Calculated properties

When Zr3O5(O2) (Immm) is calculated with r²SCAN+rVV10, the net magnetic moment is 0.0 μB/atom.

We ran r2SCAN meta-GGA on MgCoC (#194) and found that its net magnetic moment is 0.0 μB/atom.

When Zr3CO4 (#131) is calculated with r²SCAN+rVV10, the net magnetic moment is 0.0 μB/atom.

We ran r²SCAN+rVV10 on IrZn2Sb (#8) and found that its net magnetic moment is 0.0 μB/atom.

We ran r2SCAN meta-GGA on Co12Rh13H7 (#166) and found that its net magnetic moment is 1.0 μB/atom.

We ran r2SCAN meta-GGA on ThFe10Ge2 (#71) and found that its net magnetic moment is 1.9 μB/atom.

When MoPdAg2 (#12) is calculated with r2SCAN meta-GGA, the net magnetic moment is 0.0 μB/atom.

When Re2MnB (#63) is calculated with DFT (PBEsol), the net magnetic moment is 0.0 μB/atom.

We ran r2SCAN meta-GGA on MnRuCu3As (#129) (remark: the magnetic order is undecided) and found that its net magnetic moment is 0.7 μB/atom.

We ran r2SCAN meta-GGA on ScCo2Pt (#59) and found that its net magnetic moment is 0.8 μB/atom.

We ran r2SCAN meta-GGA on Ta2N3 (P-4m2) and found that its net magnetic moment is 0.0 μB/atom.

When Sc8FeRu3Cd4 (#221) is calculated with r2SCAN meta-GGA, the net magnetic moment is 0.0 μB/atom.